| formula | symmetry | functional | result |
|---|---|---|---|
| KSrIn3P4 | P-43m | DFT-PBEsol | Poisson's ratio from the Hill-averaged bulk and shear moduli 0.406; aggregate compressional wave velocity V_P 3.811 km s⁻¹; transverse wave speed c_T in a polycrystalline solid 1.518 km s⁻¹; θ_D from elastic constants 165.9 K |
| CuCo7 | P4/mmm | MACE-MPA-0 (machine-learned potential) | lowest ω_opt(Γ) (< 0 if imaginary) 83.67 cm⁻¹ |